## ScCoSi (Pnma), (010) surface, 6.0 Å film
r2SCAN results
near-Fermi-level density of states (DOS, window half-width ≈ 0.2 eV): 0.609 states/eV per atom

## ScSbSe₂Te (R3m), 2D sheet, 1 ML
SCAN results
remark: doubtful
electron affinity: 4.90 eV